| Crystal | Symmetry | Case | Theory | Remark | Result |
|---|---|---|---|---|---|
| 4H-SiC | P63mc | F on C's site, 4H polytype, hexagonal (h) C site, charge -1, F relaxed off the site, no free-carrier scattering, 1e20 defects/cm³, averaged over directions | r2SCAN + T-matrix and Boltzmann transport | this method missed its lab check on dopants that give free carriers; the defect's scattering is probably a little low | lattice contribution to thermal conductivity at 300 K including boundary scattering with Lb = 20 nm 22.6 W/m-K; lattice contribution to thermal conductivity at 300 K including boundary scattering with Lb = 100 nm 43.4 W/m-K; lattice contribution to thermal conductivity at 300 K including boundary scattering with Lb = 1000 nm 73.2 W/m-K |
| C | Fd-3m | interstitial Fe, charge -1, 1 unpaired electron, no free-carrier scattering, 1e20 defects/cm³ | r2SCAN + T-matrix and Boltzmann transport | this method missed its lab check on dopants that give free carriers; leaves out scattering by the defect's spin or reorientation; rough, as its spin state depends on the k-points | lattice contribution to thermal conductivity at 300 K including boundary scattering with Lb = 20 nm 52.0 W/m-K; lattice contribution to thermal conductivity at 300 K including boundary scattering with Lb = 100 nm 109 W/m-K; lattice contribution to thermal conductivity at 300 K including boundary scattering with Lb = 1000 nm 160 W/m-K |
| zinc-blende boron monophosphide | - | phosphorus-site oxygen (O_{P}), charge +1, no free-carrier scattering | r2SCAN + T-matrix and Boltzmann transport | this method missed its lab check on dopants that give free carriers | lattice thermal conductivity (LTC) with 1 × 10^17 defects/cm^3 at T = 300 K 472 W/m-K; 300 K lattice thermal conductivity at a defect density of 1E18 cm-3 464 W/m-K; lattice thermal conductivity (LTC) with 1 × 10^19 defects/cm^3 at T = 300 K 401 W/m-K; lattice thermal conductivity κL (300 K, 1e20 defects/cm³) 212 W/m-K; kL (300 K, defect conc. 1e21 cm⁻³) 72.7 W/m-K |
| aluminium nitride | - | aluminum-site potassium (K_{Al}), charge -2, no free-carrier scattering, averaged over directions | HSE06 (partly with r2SCAN force constants) + T-matrix and Boltzmann transport | the same calculation in r2SCAN missed its lab check on dopants that give free carriers; the defect's scattering is probably a little low | lattice thermal conductivity (LTC) with 1 × 10^17 defects/cm^3 at T = 300 K 338 W/m-K; 300 K lattice thermal conductivity at a defect density of 1E18 cm-3 324 W/m-K; lattice thermal conductivity (LTC) with 1 × 10^19 defects/cm^3 at T = 300 K 256 W/m-K; lattice thermal conductivity κL (300 K, 1e20 defects/cm³) 123 W/m-K; kL (300 K, defect conc. 1e21 cm⁻³) 38.7 W/m-K |
| zinc-blende boron monoarsenide | - | magnesium interstitial defect (Mg_{i}), charge +2, no free-carrier scattering, 1e20 defects/cm³ | HSE06 (partly with r2SCAN force constants) + T-matrix and Boltzmann transport | the same calculation in r2SCAN missed its lab check on dopants that give free carriers; from a small supercell, whose images affect the defect strongly | phonon thermal conductivity at 300 K including only the defect's force-constant perturbation and not its mass 196 W/m-K |
| monoclinic hafnium dioxide | - | nickel interstitial defect (Ni_{i}), charge +2, no free-carrier scattering, averaged over directions | r2SCAN + T-matrix and Boltzmann transport | this method missed its lab check on dopants that give free carriers; the defect's scattering is probably a little low; the host's anharmonic force constants fit less well than usual | lattice thermal conductivity (LTC) with 1 × 10^17 defects/cm^3 at T = 300 K 13.0 W/m-K; 300 K lattice thermal conductivity at a defect density of 1E18 cm-3 13.0 W/m-K; lattice thermal conductivity (LTC) with 1 × 10^19 defects/cm^3 at T = 300 K 12.8 W/m-K; lattice thermal conductivity κL (300 K, 1e20 defects/cm³) 11.2 W/m-K; kL (300 K, defect conc. 1e21 cm⁻³) 6.54 W/m-K |
| alpha-aluminium oxide | R-3c | aluminum-site arsenic (As_{Al}), charge +2, no free-carrier scattering, 1e20 defects/cm³, averaged over directions | PBEsol (partly with r2SCAN force constants) + T-matrix and Boltzmann transport | the same calculation in r2SCAN missed its lab check on dopants that give free carriers; the defect's scattering is probably a little low | lattice contribution to thermal conductivity at 300 K including boundary scattering with Lb = 20 nm 11.0 W/m-K; lattice contribution to thermal conductivity at 300 K including boundary scattering with Lb = 100 nm 17.5 W/m-K; lattice contribution to thermal conductivity at 300 K including boundary scattering with Lb = 1000 nm 25.5 W/m-K |
| elemental silicon | - | substitutional iodine (I_{Si}), charge +1, no free-carrier scattering | r2SCAN + T-matrix and Boltzmann transport | this method missed its lab check on dopants that give free carriers; rough, as its electronic state depends on the k-points | lattice thermal conductivity (LTC) with 1 × 10^17 defects/cm^3 at T = 300 K 163 W/m-K; 300 K lattice thermal conductivity at a defect density of 1E18 cm-3 154 W/m-K; lattice thermal conductivity (LTC) with 1 × 10^19 defects/cm^3 at T = 300 K 119 W/m-K; lattice thermal conductivity κL (300 K, 1e20 defects/cm³) 55.8 W/m-K |
| zinc-blende Ge0.5Si0.5 | - | silicon-site lead (Pb_{Si}), ordered model, neutral, 1e20 defects/cm³ | r2SCAN + T-matrix and Boltzmann transport | this method missed its lab check; the real, disordered material conducts heat much less well | lattice contribution to thermal conductivity at 300 K including boundary scattering with Lb = 20 nm 8.09 W/m-K; lattice contribution to thermal conductivity at 300 K including boundary scattering with Lb = 100 nm 16.5 W/m-K; lattice contribution to thermal conductivity at 300 K including boundary scattering with Lb = 1000 nm 25.8 W/m-K |
| magnesia | - | magnesium-site tin (Sn_{Mg}), charge +2, no free-carrier scattering, 1e20 defects/cm³ | PBEsol (partly with r2SCAN force constants) + T-matrix and Boltzmann transport | the same calculation in r2SCAN missed its lab check on dopants that give free carriers | κL (300 K, defect mass perturbation only) 43.9 W/m-K |
| aluminium arsenide | - | aluminum-site phosphorus (P_{Al}), charge +2, no free-carrier scattering, 1e20 defects/cm³ | r2SCAN + T-matrix and Boltzmann transport | this method missed its lab check on dopants that give free carriers; the defect's scattering is probably a little low | lattice thermal conductivity κL at 300 K including only the force-constant perturbation of the defect 58.8 W/m-K |
| indium(III) arsenide | - | arsenic-site tellurium (Te_{As}), charge +1, no free-carrier scattering, 1e20 defects/cm³ | HSE06 (partly with r2SCAN force constants) + T-matrix and Boltzmann transport | the same calculation in r2SCAN missed its lab check on dopants that give free carriers; the defect's scattering is probably a little low | lattice thermal conductivity κL at 300 K including only the force-constant perturbation of the defect 22.0 W/m-K |
| wurtzite ZnO | P63mc | Se on O's site, neutral, 1e20 defects/cm³, averaged over directions | PBEsol (partly with r2SCAN force constants) + T-matrix and Boltzmann transport | the same calculation in r2SCAN missed its lab check | lattice contribution to thermal conductivity at 300 K including boundary scattering with Lb = 20 nm 8.68 W/m-K; lattice contribution to thermal conductivity at 300 K including boundary scattering with Lb = 100 nm 15.1 W/m-K; lattice contribution to thermal conductivity at 300 K including boundary scattering with Lb = 1000 nm 22.2 W/m-K |
| alpha-Ga2O3 | R-3c | Mg on Ga's site, charge -1, no free-carrier scattering, 1e20 defects/cm³, averaged over directions | PBEsol (partly with r2SCAN force constants) + T-matrix and Boltzmann transport | the same calculation in r2SCAN missed its lab check on dopants that give free carriers; the defect's scattering is probably a little low | lattice thermal conductivity κL at 300 K including only the force-constant perturbation of the defect 15.1 W/m-K |
| monoclinic ZrO2 | P21/c | C on Zr's site, neutral, C relaxed off the site, like an interstitial beside a vacancy, averaged over directions | r2SCAN + T-matrix and Boltzmann transport | this method missed its lab check; the host's anharmonic force constants fit less well than usual | lattice thermal conductivity (LTC) with 1 × 10^17 defects/cm^3 at T = 300 K 10.8 W/m-K; 300 K lattice thermal conductivity at a defect density of 1E18 cm-3 10.7 W/m-K; lattice thermal conductivity (LTC) with 1 × 10^19 defects/cm^3 at T = 300 K 10.4 W/m-K; lattice thermal conductivity κL (300 K, 1e20 defects/cm³) 8.11 W/m-K; kL (300 K, defect conc. 1e21 cm⁻³) 4.01 W/m-K |
| gallium(III) arsenide | - | gallium-site lanthanum (La_{Ga}), neutral, La relaxed off the site, 1e20 defects/cm³ | PBEsol (partly with r2SCAN force constants) + T-matrix and Boltzmann transport | the same calculation in r2SCAN missed its lab check; from a small supercell, whose images affect the defect strongly | κL (300 K, defect mass perturbation only) 27.4 W/m-K; lattice thermal conductivity κL at 300 K including only the force-constant perturbation of the defect 16.6 W/m-K |